## rhombohedral WCrF<sub>6</sub> (space group R-3, #148)
r2SCAN+U results
site-averaged Cr spin moment (incl. induced contributions): 3 μ_B
site-averaged W spin moment (incl. induced contributions): 3 μ_B

## tetragonal MnNaAs (space group P4/nmm, #129)
r2SCAN results
site-averaged Mn spin moment (incl. induced contributions): 4.49 μ_B

## triclinic CrAl<sub>3</sub>Ca<sub>4</sub>SiBO<sub>14</sub> (space group P1, #1)
r2SCAN+U results
site-averaged Cr spin moment (incl. induced contributions): 2 μ_B

## orthorhombic Zn<sub>2</sub>V (space group Cmcm, #63)
r2SCAN results
remark: With all its spins parallel, the crystal lies 110 meV per spin above this order in r2SCAN, which is far less than in the model. So its spins don't follow the model, and none of these values can be relied on
site-averaged V spin moment (incl. induced contributions): 1.68 μ_B